formula; system; functional; minimum O-Pd distance between adsorbate O and surface Pd [Å]
OH adsorbate on the clean (111) surface of palladium; coverage 0.95 × 10¹⁴ cm⁻², molecular state; rev-vdW-DF2; 2.16